Q: What does DFT (r2SCAN) give for a complex of O-site S and a Cu interstitial defect in monoclinic hafnium(IV) oxide (charge +1, on the O site with 3 Hf at 2.04 to 2.14 Å, atom: S with 1 Cu at 2.20 Å, 5 Hf at 2.41 to 3.16 Å and 5 O at 2.66 to 2.85 Å, part of the defect)?
A: The Bader charge of S (ground state) is -1.04 e.

Q: What does DFT (r2SCAN) give for a complex of S-site Cl and W-site Nb in 2H-tungsten(IV) sulfide (2H polytype, at the measured lattice, charge 0)?
A: The Bader charge of S (mean over 3 atoms 2.6 Å from the defect's centre) is -0.73 e, the Bader charge of W (mean over 2 atoms 2.6 Å from the defect's centre) is 1.32 e, the Bader charge of S (mean over 3 atoms 3.4 Å from the defect's centre) is -0.71 e, the Bader charge of W (mean over 2 atoms 3.4 Å from the defect's centre) is 1.33 e, the Bader charge of S (mean over 2 atoms 4.0 Å from the defect's centre) is -0.68 e and the Bader charge of W (mean over 2 atoms 4.1 Å from the defect's centre) is 1.34 e.